{"compound": "amorphous mixed oxide of indium, gallium and zinc in the atomic proportions 1:1:2", "system": "Zn atom (neighbours O at 1.83, 1.93 and 2.02 Å; nearest metal In at 3.19 Å; 2.32 Å from the defect) at an O vacancy (charge +2; the missing O was bonded to 2 In and 2 Zn; nearest metals Zn at 2.3 Å, In at 2.3 Å, In at 2.3 Å, Zn at 2.8 Å and Zn at 3.2 Å)", "method": "r2SCAN meta-GGA", "remark": "such values missed their lab check; a learned potential made the glass", "quadrupole coupling C_Q of ⁶⁷Zn [MHz]": 50.5, "field-gradient asymmetry η": 0.71}
{"compound": "clean AlN(10-10) surface", "system": "ordered monolayer of the sulfonic acid C4H10O3S (R-SO3H → RSO3* + H*, R = butyl, H* on a surface anion), 4.32 molecules per square nanometre, with 2 in the computational cell", "method": "rev-vdW-DF2", "remark": "this kind of calculation missed its lab check; such tilts were far too large", "mean tilt of the tails from the surface normal [degrees]": 23}
{"compound": "h-BN", "space_group": "P63/mmc", "system": "Al on B's site next to Al on B's site, at the measured lattice, charge +1, spin 1/2, about C2 symmetry, nucleus: B with 3 N at 1.42 to 1.47 Å, 2.88 Å from the atom with the most spin, mean of 2 alike", "method": "HSE06 hybrid DFT", "quadrupole coupling eQVzz/h of ¹¹B [MHz]": 3.77, "field-gradient asymmetry η": 0.12, "net spin on the atom (in its Voronoi cell) [electrons]": 0.001, "net s spin on the atom (in its PAW sphere) [electrons]": -0.001}
{"compound": "InAl3P4", "space_group": "P-43m, No. 215", "system": "In-site vanadium, ordered alloy, chemical potentials referenced to the elemental phases", "method": "rev-vdW-DF2 with HSE06 band edges", "remark": "not checked against measurements", "formation energy with Fermi level in mid gap [eV]": 0.73, "most stable charge with Fermi level in mid gap [e]": 0.00}
{"compound": "GaN", "system": "pair made of a Ga vacancy defect and Ga-site Al, net magnetization 3 μB (q = 0), 2 μB (q = -1)", "method": "HISS", "remark": "the spin is unsure", "mass-weighted displacement ΔQ between the charge states (0/-1) [amu^½ Å]": 1.83, "largest displacement of an atom between the charge states (0/-1) [Å]": 0.12}
{"compound": "gaseous Ru(acac)(cod)", "system": "name: (acetylacetonato)(1,5-cyclooctadiene)ruthenium", "method": "G0W0@ωB97X-D3(BJ)//ωB97X-D3(BJ)", "remark": "not checked against measurements", "binding energy of occupied level 13 (counted from the highest, with levels of like energy grouped) [eV]": 10.9, "binding energy of occupied level 14 (counted from the highest, with levels of like energy grouped) [eV]": 10.9, "binding energy of occupied level 15 (counted from the highest, with levels of like energy grouped) [eV]": 11.2, "binding energy of occupied level 16 (counted from the highest, with levels of like energy grouped) [eV]": 12.0, "binding energy of occupied level 17 (counted from the highest, with levels of like energy grouped) [eV]": 12.2, "binding energy of occupied level 18 (counted from the highest, with levels of like energy grouped) [eV]": 12.3}
{"compound": "gaseous CBr3", "system": "name: tribromomethyl radical", "method": "G0W0@ωB97X-D3(BJ)//ωB97X-D3(BJ)", "remark": "not checked against measurements", "binding energy of occupied level 1 (counted from the highest, with levels of like energy grouped) [eV]": 8.4, "binding energy of occupied level 2 (counted from the highest, with levels of like energy grouped) [eV]": 10.6, "binding energy of occupied level 3 (counted from the highest, with levels of like energy grouped) [eV]": 11.1, "binding energy of occupied level 4 (counted from the highest, with levels of like energy grouped) [eV]": 11.4, "binding energy of occupied level 5 (counted from the highest, with levels of like energy grouped) [eV]": 11.7, "binding energy of occupied level 6 (counted from the highest, with levels of like energy grouped) [eV]": 13.1}
{"compound": "fluorinated monoclinic HfO2(-111), with 18.3 F per nm²", "system": "recoil ejection of HfF from the surface, kick along the outward normal to the group HfF as a whole with ligands that it shared with its neighbours, which has 3 Hf-O, 3 Hf-F and 1 F-Hf bonds to the surface and whose Hf lies 2.23 Å below the highest atom, 1.31 nm² cell at 0 K, one trajectory after a recoil of 22.28 eV, the departing fragment being the kicked atoms with any ligands that hung on them, less any that have broken away", "method": "r2SCAN molecular dynamics", "force pulling the departing fragment back (at 262.76 fs) [eV/Å]": 2.07}
{"compound": "reactant complex of the gas-phase oxidative addition Rh(Me-amd)(CO) + CH3CH2I → Rh(Me-amd)(C2H5)I(CO)", "system": "singlet; Me-amd: N,N'-dimethylacetamidinate", "method": "PBE0-D3(BJ)//ωB97X-D3(BJ)", "remark": "not checked against measurements", "enthalpy at 298 K relative to the separated reactants [kJ/mol]": -114.1}
{"compound": "fully OH-capped 4H-SiC(0001) surface, one OH per topmost Si", "system": "ordered monolayer of the silanetriol C6H3F5O3Si (O-H* + R-Si(OH)3 → O-Si(OH)2R* + H2O, R = pentafluorophenyl), 3.49 molecules per square nanometre, with 2 in the computational cell", "method": "optB88-vdW on rev-vdW-DF2 geometries", "remark": "this kind of calculation missed its lab check; on the hexagonally stacked one of this polytype's two terraces; such changes were mostly too negative; the silanes aren't cross-linked; the uncoated slab has two close forms, which differ in work function", "change in work function on coating (the step in the vacuum level, with no band bending) [eV]": 1.28}
{"compound": "reaction AlCpI* → Al(Cp)* + I* on Al-terminated D023-ZrAl3(110)", "method": "rev-vdW-DF2", "remark": "this method missed its lab check", "activation barrier from the adsorbed reactant [eV]": 0.01}
{"compound": "hydroxylated (0001) surface of wurtzite ZnO with 5.6 bridging OH groups per nm²", "system": "surface O atom (bonded to 3 Zn, and to In of the adsorbate; 0.1 Å below the adsorbate-free surface's top heavy atom) beside the adsorbed product of the step O-H* + InEt3 → O-InEt2* + C2H6, adsorption density 0.92 nm⁻²", "method": "r2SCAN on r2SCAN+rVV10 geometries", "remark": "the slab has an unscreened polarization field; the product may have lower forms", "Bader charge of O (ground state) [e]": -1.27, "Bader charge of O (with the core hole, counting its charge) [e]": -0.81}